DFT results

At the rev-vdW-DF2 level, La3Pt3In2Ga (space group Amm2, no. 38) (remark: doubtful: it includes the strain energy of another functional's geometry) shows an energy of mixing from LaPtIn and LaPtGa in the P-62m structure of 0.496 meV/atom.